Computed values

[DD-PBE0 on HSE06 geometries] diamond cubic elemental silicon in No. 227, pair made of interstitial Cl and S at a substitutional site, charge 0, spin 1/2, about Cs symmetry, nucleus: Cl with 1 Si at 2.09 Å, part of the defect, 2.76 Å from the atom with the most spin (remark: the isotropic part lacks core polarization): isotropic hyperfine parameter A_iso of chlorine-35 = 73.2 MHz, A_aniso(³⁵Cl) (A∥ = A_iso + 2A_aniso) = -1.39 MHz
[HSE06] CaPtAs in No. 109, r²SCAN geometry: specific Sharvin conductance, (001) plane = 0.162 ×10¹⁵ S/m², specific Sharvin conductance, (100) plane = 0.331 ×10¹⁵ S/m², specific Sharvin conductance, (110) plane = 0.375 ×10¹⁵ S/m², specific Sharvin conductance, (101) plane = 0.331 ×10¹⁵ S/m², specific Sharvin conductance, (111) plane = 0.375 ×10¹⁵ S/m²
[r²SCAN on r²SCAN+rVV10 geometries] pristine AlN(10-10), reacted NF3 (split into N (on N) and 3 × F (on Al)), adsorbed at an areal density of 1.08/nm² (remark: other products may be lower): change in vacuum level on adsorption (after minus before) = 1.75 eV
[PBEsol] MgCu2-type Al2Ca (remark: not checked against measurements): squared Drude plasma energy = 34.5 eV²